formula & symmetry & case & functional & result \\
\hline
HfTa2N & P4/nmm & - & WC & DOS near E_F (about ±0.2 eV) 0.653 states/eV per atom \\
Ni2Ag3 & R-3m & on the lattice of Pt2Ag3 & AM05 & DOS near E_F (about ±0.2 eV) 1.056 states/eV per atom; spin polarisation in the vicinity of the Fermi level -50.62 %; maximum atom-resolved spin moment 0.333 μB \\
AgAlB4 & No. 71 & - & PBEsol & DOS near E_F (about ±0.2 eV) 0.188 states/eV per atom; isotropic shear modulus μ (Hill approximation) 67.31 GPa; Young's modulus E in the Hill approximation 179.9 GPa; Drude ħω_p (rms average over x, y and z) 6.601 eV; direction-averaged ρλ 10.76 10⁻¹⁶ Ω m²; ν_VRH 0.337 \\
YCoZnAl2 & No. 107 & - & r2SCAN & DOS near E_F (about ±0.2 eV) 0.738 states/eV per atom \\
D022 NbPd3 & No. 139 & - & PBEsol & DOS near E_F (about ±0.2 eV) 0.468 states/eV per atom; Fermi velocity averaged over the Fermi surface 4.576 10⁵ m/s \\
CuZnI3Br & No. 1 & - & LDA & DOS near E_F (about ±0.2 eV) 1.104 states/eV per atom \\
TiRu2IrAl2 & No. 65 & - & HSE06 & DOS near E_F (about ±0.2 eV) 0.231 states/eV per atom \\
MgPtZn & No. 38 & - & r2SCAN+SOC & DOS near E_F (about ±0.2 eV) 0.261 states/eV per atom \\
W2CrSi2C5 & No. 156 & - & LDA & DOS near E_F (about ±0.2 eV) 0.439 states/eV per atom; spin polarisation in the vicinity of the Fermi level 11.62 %; maximum atom-resolved spin moment 1.189 μB \\
Sb3Al2P3As2 & No. 44 & - & PBEsol & DOS near E_F (about ±0.2 eV) 0.304 states/eV per atom \\
Ta7Pt & I4/mmm & -1.5% uniaxial strain along [100], other dimensions held & HSE06 & DOS near E_F (about ±0.2 eV) 0.571 states/eV per atom; E(ε) − E(0) 4.039 meV per atom; uniaxial stress (+ tensile, − compressive) -5.113 GPa \\
Ir2Ni & No. 71 & - & r2SCAN & DOS near E_F (about ±0.2 eV) 1.074 states/eV per atom; Fermi velocity averaged over the Fermi surface 3.735 10⁵ m/s; isotropic shear modulus μ (Hill approximation) 166.4 GPa; Young's modulus E in the Hill approximation 427.1 GPa; ν_VRH 0.283; longitudinal sound velocity v_l (polycrystalline) 5.424 km s⁻¹ \\